1. YTiCu (P4/nmm), same cell size and shape as YScCu: DFT-HSE06 magnetic moment per atom 0.18 μB/atom
2. Rh3Au (Pm-3m): DFT (LDA) magnetic moment per atom 0.00 μB/atom
3. SnVS3Se (P3m1): PBEsol+SOC magnetic moment per atom 0.09 μB/atom
4. La2FeAlO6 (I4/m): DFT-PBEsol (remark: not the ground state; doubtful: two programs disagree under PBEsol) magnetic moment per atom 0.50 μB/atom
5. Co2FePd5 (I4/mmm): HSEsol magnetic moment per atom 1.18 μB/atom
6. Li3Ru (P6_3/mmc), same cell size and shape as Mg3Ru: DFT-PBEsol magnetic moment per atom 0.29 μB/atom
7. PbMnBr2I2 (C2/m): r²SCAN+D3(BJ) magnetic moment per atom 0.83 μB/atom
8. MnCr2SnO6 (R3): HISS magnetic moment per atom 0.10 μB/atom
9. Ti2PdAg (Fm-3m): DFT-r2SCAN magnetic moment per atom 0.63 μB/atom
10. Sr2OsRuFe2Si4 (C222): DFT (LDA) (remark: not the ground state) magnetic moment per atom 0.26 μB/atom
11. PtPdCo4 (F-43m): DFT-PBEsol magnetic moment per atom 1.31 μB/atom
12. GdAlO3 (R-3c): TASK magnetic moment per atom 1.40 μB/atom
13. CuSiO3 (Pmma), -3% uniaxial strain along [010]: r²SCAN+D3(BJ) (remark: not the ground state) magnetic moment per atom 0.20 μB/atom
14. hexagonal Mn3Sn (P6_3/mmc): PBEsol+SOC magnetic moment per atom 2.43 μB/atom
15. ZrMn2O6 (P-31m), same cell size and shape as TiMn2O6: PBEsol+U magnetic moment per atom 0.67 μB/atom
16. SrCrF6 (R-3): r²SCAN+rVV10 magnetic moment per atom 0.25 μB/atom